Computed values

Task: estimate the PBEsol result for Ni3Sn (space group P63/mmc) (-2% uniaxial strain along [0001]) (remark: doubtful: the average over energy may be far from the value at the Fermi level itself, and can even change the other way).
Answer: density of states within about 0.2 eV of the Fermi level 0.594 states/eV per atom